compound	symmetry	case	method	result
cubic PbTiO3	Pm-3m	started as Pm-3m	PBE+rVV10L	calculated direct gap Eg,dir 1.603 eV
Nb2TaN3	Pmn2_1, orthorhombic	+1.6% biaxial strain in the (001) plane, other dimensions held	DFT (PBE)	calculated band gap 0.0 eV